When Ti_W⁰ in WTiO₄ (space group Pnc2) (24-atom cell, chemical potentials of the pure elements) is calculated with r2SCAN (remark: doubtful: it includes the strain energy of another functional's geometry), the ΔE_f is -4.63 eV. We ran PBE+D3(BJ) on Agᵢ⁰ in AgP₂ (space group P2₁/c) (phosphorus-rich, 24 atoms/cell) (remark: doubtful: it includes the strain energy of another functional's geometry) and found that its ΔE_f is 1.86 eV. When v_Sn⁰ (site 2 of 2) in SnSi₂ (space group P3m1) (silicon-rich, 24 atoms/cell) is calculated with optB88-vdW (remark: doubtful: it includes the strain energy of another functional's geometry), the ΔE_f is 2.79 eV. We ran vdW-DF-cx on v_Ti⁰ in gamma-TiAl (space group P4/mmm) (titanium-rich, 32 atoms/cell) (remark: doubtful: it includes the strain energy of another functional's geometry) and found that its ΔE_f is 2.15 eV.